Computed values

* a-InZnO (In:Zn = 1:2), O atom (of a hydroxyl; neighbours Zn at 2.00 Å (which has 4 O), Zn at 2.03 Å (4 O), Zn at 2.13 Å (4 O); H at 0.970 Å; 0.97 Å from the defect) at interstitial H (charge -1; as a hydroxyl; nearest metals Zn at 2.3 Å, In at 2.4 Å, Zn at 2.5 Å, Zn at 2.6 Å and In at 3.1 Å): r2SCAN meta-GGA (remark: such values missed their lab check; a learned potential made the glass; it may ionize in a larger cell; metals trap two of the electrons, and in HSE06 such forms are almost never as stable as charge +1; includes a lasting rearrangement of the glass) nuclear quadrupole coupling constant C_Q of ¹⁷O -6.30 MHz, η_Q 0.33
* HCOOH* dissociation into CHOH* + O* on the Ru(10-15) surface at an acac coverage of 1.8 nm⁻², 1.69 nm² cell, acac: acetylacetonate: RPBE//rev-vdW-DF2 (remark: the barrier may be far too high, as the path may not begin at the reactant's lowest pose; the barrier may be too low, as DFT didn't follow the whole path; any barrier to entering the layer is left out) TS energy vs. gas-phase reactant 0.67 eV
* gaseous SiMe(OSiH3), name: methyl(siloxo)silicon: binary-encounter-Bethe (BEB) theory on Hartree-Fock orbitals with an ωB97M-V threshold (remark: this method missed its lab check) maximum total electron-impact ionization cross section 11.5 Å²
* polar orthorhombic (Pca21) Hf0.5Zr0.5O2 with Mg on 6.25% of the cation sites and W on 6.25% of the cation sites, stress-free, Hf14Zr14Mg2W2O64 SQS supercell, one configuration: DFT-LDA mean static relative permittivity at constant strain 23.5, static dielectric constant for E ∥ a (long axis), clamped cell 20.7, ε_22^S (static) 25.6, static dielectric constant along the polar c axis at fixed strain 24.1
* Si(310) surface (#227), 18.1 Å thick slab, stepped cut, 10.18 × 10.18 Å surface cell, γ = 115°, Si atom 0.13 Å below the topmost atom on one of the two faces: r2SCAN meta-GGA q_Bader 0.16 e, minimum Si-Si distance 2.306 Å
* O-covered Ir(111) (0.25 ML, fcc sites, 2×2), C atom (in C9H15Pt; bonded to H, 2 C and Pt; one of 3 alike) of the adsorbed product of the step Pt(MeCp)Me3 → C9H15Pt* + H* (Pt(MeCp)Me3 dissociates at a C-H bond of the ring's methyl), 0.98 nm⁻² coverage: PBEsol ΔSCF on r2SCAN+rVV10 geometries (remark: not checked against measurements; the product may have lower forms) core-level C 1s binding-energy shift (relative to C bonded to H, 2 C and Pt in gaseous Pt(MeCp)Me3, C-C 1.43 Å, C-Pt 2.33 Å, after adding the adsorbate-free surface's work function) 0.25 eV
* β-Ga2O3 (C2/m), C on O's site next to Zn on Ga's site, charge 0, spin 1/2, on the Ga site with 4 O at a mean 1.84 Å and the O site with 3 Ga at a mean 1.87 Å, about C1 symmetry, nucleus: Ga with 4 O at 1.80 to 2.00 Å, 2.8 Å from the atom with the most spin: PBEsol on HSE06 geometries ⁶⁹Ga nuclear quadrupole coupling eQV_zz/h 48.0 MHz, N↑ − N↓ in the atom's Voronoi cell 0.015 electrons
* inverse spinel Zn2SnO4 (#91), Ar in an interstitial position (Ar_i): r2SCAN meta-GGA Bader charge of the Ar atom in charge state 0 -0.03 e
* non-crystalline In–Ga–Zn oxide with [In]:[Ga]:[Zn] = 1:3:2, Zn atom (neighbours O at 1.87, 1.89 and 1.90 Å; nearest metal Zn at 2.78 Å; 2.33 Å from the defect) at an O vacancy (charge +2; the missing O was bonded to 1 In, 1 Ga and 2 Zn; nearest metals Ga at 1.9 Å, Zn at 2.3 Å, Zn at 2.3 Å, In at 2.8 Å and Zn at 3.4 Å): r2SCAN meta-GGA (remark: such values missed their lab check; a learned potential made the glass) ⁶⁷Zn C_Q 53.0 MHz, η_Q 0.28
* HF2⁻-mediated Si–O bond scission in the SiO2 model cluster Si(OSiH3)F2-OSiH3 in water, 6 additional explicit water molecules, 1 M etchant, associative mechanism: ωB97M-V/C-PCM//B3LYP-D4 (remark: this method missed its lab check; in ωB97M-V/SMD it lies below a neighboring minimum, so is no barrier from that side) G(TS3, H transfer) − G(isolated reactants) at 25 °C 1.6 kJ mol⁻¹
* monoclinic ZrO2 (P21/c), Sc on Zr's site next to interstitial H, charge +1, spin 1/2, about C1 symmetry, nucleus: Zr with 7 O at 2.02 to 2.29 Å, 2.18 Å from the atom with the most spin: HSE06 hybrid DFT (remark: a lower, rearranged state exists; the isotropic part is numerically unsure by about 3 MHz; the isotropic part lacks core polarization) a_iso(⁹¹Zr) 11.5 MHz
* unterminated amorphous HfO2, recoil ejection of O from the surface, single trajectory, O bonded to 3 Hf atoms of the slab and 1.21 Å lower than the highest atom, given 11.13 eV of kinetic energy along the outward normal, 1.19 nm² supercell, T = 0 K: r2SCAN molecular dynamics (remark: a learned potential made the glass) ΔE_pot(t = 4.74 fs) 1.44 eV, ΔE_pot(t = 10.08 fs) 4.32 eV, ΔE_pot(t = 15.48 fs) 6.58 eV, ΔE_pot(t = 23.62 fs) 8.04 eV, ΔE_pot(t = 34.92 fs) 8.65 eV, ΔE_pot(t = 45.81 fs) 8.97 eV
* 4H-SiC, complex formed by substitutional Al on the Si site and substitutional P on the C site (AlSi–PC), 4H polytype, charge 0, on the C site with 4 Si at 1.89 Å and the Si site with 4 C at 1.88 to 1.89 Å, atom: C with 3 Si at 1.85 Å and 1 Al at 1.94 Å, 1.9 Å from the defect: PBEsol ΔSCF on r2SCAN geometries (remark: such values missed their lab check) C 1s core-level shift relative to the same site in the perfect crystal -0.63 eV, C 1s XPS chemical shift vs. the mean of all carbon sites in the defect-free crystal -0.66 eV
* In2O3 (#206), cubic bixbyite under relaxed (011)[11-1] shear: r2SCAN meta-GGA true shear stress τ at γ = 21% 11.7 GPa, true shear stress τ at γ = 24.5% 12.6 GPa, true shear stress τ at γ = 28% 12.1 GPa
* the gas-phase oxidative addition Ru(CH2CHCH2)2 + N2H4 → Ru(CH2CHCH2)2(NH2)2: transition-state theory with Eckart tunneling on r2SCAN-D4//ωB97X-D3(BJ) (remark: the same calculation in ωB97M-V missed its lab check on rates; spin-contaminated; may be far slower at low pressure) log₁₀[k_∞(100 °C)/(cm³ molec⁻¹ s⁻¹)] -12.5, log₁₀[k_∞(200 °C)/(cm³ molec⁻¹ s⁻¹)] -13.0, log₁₀[k_∞(300 °C)/(cm³ molec⁻¹ s⁻¹)] -13.2, log₁₀[k_∞(400 °C)/(cm³ molec⁻¹ s⁻¹)] -13.4
* interstitial O near the interface of HfO2 on Si(001), 0.9 Å into the Si from interface 2, the lower (001) face of Si against HfO2, bonded to 2 Si at charge 0, bonded to 2 Si at charge -2: HSE06 hybrid DFT (remark: one site in one model; its rebonding leaves an atom further out short of a bond; the defect moves or rebonds away from this site; this method missed its lab check) effective correlation energy U_eff at charge state -1 -3.96 eV
* TiSi2 (#70), I_i diffusion, lowest-energy state I on the Si sublattice with that Si kicked out, a < b < c, top saddle of the (010)-plane path, I neighbours: 4 Ti, 6 Si, Si relaxed off ideal sites: r2SCAN meta-GGA lower local-mode energy ħω_⊥ of iodine transverse to the path (frozen host) 16 meV, higher vibrational energy ħω of I perpendicular to the migration path (host atoms fixed) 26 meV
* O_i near the SiO2/4H-SiC(11-20) interface, 0.8 Å from interface 1 in a-SiO2, bonded to 2 Si for q = +1 and to 2 Si for q = -2: HSE06 hybrid DFT (remark: one site in one model; shallow levels aren't counted; its rebonding leaves an atom further out short of a bond; the defect moves or rebonds away from this site; a charge may be bound only by the small cell; its depth differs with its charge) thermodynamically stable charge state with E_F at the 4H-SiC valence band maximum 1 e, stable charge state at the CBM of 4H-SiC -2 e
* thermal ALD of TiAl on Al-terminated γ-TiAl(110) from Ti(CH3)Cl3, then Al(CH3CH(CH2)CH3)3, doses: 10 Pa for 2 s then 100 Pa for 10 s, with 5 s purges: a mean-field microkinetic model on RPBE//rev-vdW-DF2 (worse than guessing on published processes) (remark: this model missed its lab check; growth from the precursor alone may be false; the model has no sink for the precursor's carbon, so any that stays limits growth; saturation is unsure, as dense layers rebuild the surface; no growth of TiAl, with solid TiC favoured; that may be false, as this functional puts deposition too far uphill; the precursor alone deposits more if its residues can form a compound) net growth per cycle of aluminum at a deposition temperature of 200 °C 0.00 atoms/nm², net growth per cycle of titanium at a deposition temperature of 200 °C 0.013 atoms/nm², net growth per cycle of aluminum at a deposition temperature of 300 °C 0.00 atoms/nm², net growth per cycle of titanium at a deposition temperature of 300 °C 0.080 atoms/nm²
* gas-phase reaction Ir(Me-amd)(CO) + CH4 → IrH(Me-amd)(CH3)(CO), Me-amd: N,N'-dimethylacetamidinate: ωB97X-D3(BJ) net charge on the Ir atom in reactant 1 by Hirshfeld partitioning 0.06 e, R_C–H (reacting bond in reactant 2) 1.10 Å, C-H Mayer BO (reacting bond, reactant 2) 1.00, Hirshfeld charge at the C center of the second reactant -0.17 e
* w-GaN with 2.08% P on the anion sublattice, Ga48PN47 cell relaxed to zero stress, P reversal in 48 f.u., lowest-energy path obtained with no constraints imposed: HSE06 on r2SCAN+rVV10 geometries computed band gap E_g (at the transition state) 2.91 eV
* Rh(111) clean surface, reaction Et* → CH2=CH2* + H* (ligand's decomposition on a metal; following C2H6 → Et* + H), cell cross-section 0.99 nm² parallel to the surface: rev-vdW-DF2//r2SCAN+rVV10 (remark: not checked against measurements; its electronic state is in doubt; r2SCAN+rVV10's magnetism here may be an artefact) reaction energy -0.26 eV, ΔE to the best-site product found -0.35 eV
* bare AlN(10-10) surface, ordered monolayer of the carboxylic acid C7H6O2 (R-COOH → RCOO* + H*, R = phenyl, H* on a surface anion), 3.24 molecules/nm², 1 per cell: r2SCAN+rVV10 on rev-vdW-DF2 geometries (remark: this kind of calculation missed its lab check; such changes were mostly too negative) work function change upon coating (vacuum level shift, no band bending) -1.78 eV
* a-GaZnO (Ga:Zn = 1:5), random atom, undefected: LAK ΔSCF on r2SCAN geometries (remark: not checked against measurements; a learned potential made the glass) ΔBE(O 1s) relative to the O mean in the defect-free film (max of 56 sites) 0.92 eV, 1σ spread of the O 1s core-level binding-energy shift over 56 sites 0.31 eV, relative O 1s binding energy (O mean in the defect-free film set to zero), mean across the 3 sites with 2 Ga + 1 Zn coordination 0.45 eV, relative O 1s binding energy (O mean in the defect-free film set to zero), mean across the 6 sites with 1 Ga + 2 Zn coordination -0.09 eV, relative O 1s binding energy (O mean in the defect-free film set to zero), mean across the 22 sites with 1 Ga + 3 Zn coordination 0.23 eV, mean O 1s core-level binding-energy shift over the 24 sites bonded to 4 Zn (relative to the O mean in the defect-free film) -0.02 eV
* the first intermediate in the aqueous cleavage of the Si-N bond of SiF3-N(SiH3)2 (a cluster model of silicon nitride) by H3PO4, 6 further explicit waters, etchant at 1 mol/L, associative path; at this point: adduct: B3LYP-D4/C-PCM interatomic distance r(Si-N) for the bond to the departing group 1.735 Å, new Si–O bond length 1.688 Å, entering group–reaction centre–leaving group bond angle 121 degrees
* oxygen vacancy near the Al2SiO5/GaN(0001) interface, 0.8 Å into the amorphous Al2SiO5 from interface 1, the Ga face, (0001), of GaN against Al2SiO5, total charge 0, reaction: the O vacancy + H2 → 2 H on its cations: HSE06 hybrid DFT (remark: one path at one site in one model; the reactants have a lower arrangement; not checked against measurements) forward activation energy 0.39 eV, reaction energy, ΔE -0.83 eV
* amorphous In-Ga-Zn oxide (In:Ga:Zn = 5:1:3), Zn atom (bonded to 5 O; 3.98 Å from the defect) at an O vacancy (charge 0; the missing O was bonded to 2 In and 2 Zn; nearest metals Zn at 1.6 Å, Zn at 1.7 Å, In at 2.0 Å, In at 2.3 Å and Ga at 3.3 Å): LAK on r2SCAN geometries (remark: such values missed their lab check; a learned potential made the glass; the structure isn't a minimum in HSE06) ⁶⁷Zn C_Q -20.4 MHz
* cyclo[C(CH2CH3)CH2CH2CH2CH2]/NiAl(100) adsorption system (Al-terminated surface): r2SCAN+rVV10//rev-vdW-DF2 (remark: the same calculation in rev-vdW-DF2 missed its lab check) ΔE_form (ref. CH4(g) and H2(g)) 4.88 eV
* the aqueous reaction CH3C(O)OOH + Si(OH)3(PH2) → CH3COOH + Si(OH)3(OPH2), undissociated molecules at 1 mol/L in pure water, no explicit solvent: PBE0-D3(BJ)/SMD//B3LYP-D4 (remark: checked against only a few measurements) ΔG_rxn at 25 °C -385.5 kJ mol⁻¹
* RuSi (#221), pure shear stress on the (110) plane in the [001] direction: r2SCAN meta-GGA (remark: past the first instability in r2SCAN) lowest vibrational frequency of a small supercell strained 14% in shear (rigid translations removed, imaginary shown as negative) -2.34 THz, lowest vibrational frequency of a small supercell strained 24.5% in shear (rigid translations removed, imaginary shown as negative) -4.61 THz
* non-crystalline In–Ga–Zn oxide with [In]:[Ga]:[Zn] = 1:3:6, O atom (bonded to 2 Ga and 2 Zn; 3.18 Å from the defect) at an O vacancy holding two H (charge +2; as one H on metal and a hydroxyl; the missing O was bonded to 2 Ga and 1 Zn; nearest metals Ga at 1.8 Å, Ga at 1.9 Å, Zn at 2.6 Å, Zn at 3.2 Å and Ga at 3.4 Å): r2SCAN meta-GGA (remark: such values missed their lab check; a learned potential made the glass) nuclear quadrupole coupling constant C_Q of ¹⁷O 2.34 MHz, η_Q 0.51
* the aqueous oxidation of the Si-Si bond of SiF3-Si(GeH3)3 (a cluster model of SiGe) by HO2⁻, 3 further explicit waters, etchant at 1 mol/L, multistep oxidation: LC-ωPBE-D3(BJ)/SMD//B3LYP-D4 (remark: this method missed its lab check; the change with temperature is unreliable; another path, with a much lower barrier, may be taken instead) log10 of the pseudo-first-order Eyring rate constant per bond in s⁻¹ at 80 °C and 1 mol/L etchant 4.3